Computed values

| Compound | Symmetry | Case | Functional | Remark | ¹⁷⁷Hf A-tensor eigenvalue of smallest magnitude [MHz] | Hafnium-177 hyperfine interaction tensor eigenvalue with the middle absolute value [MHz] | Largest-magnitude principal value of the ¹⁷⁷Hf hyperfine tensor [MHz] |
|---|---|---|---|---|---|---|---|
| monoclinic HfO2 | P21/c | Al on Hf's site next to a vacancy of O, charge +2, spin 1/2, on the O site with 3 Hf at a mean 2.08 Å, about C1 symmetry, nucleus: Hf with 7 O at 2.03 to 2.26 Å, 4.32 Å from the atom with the most spin | HSE06 | the isotropic part lacks core polarization | 3.93 | 4.02 | 8.05 |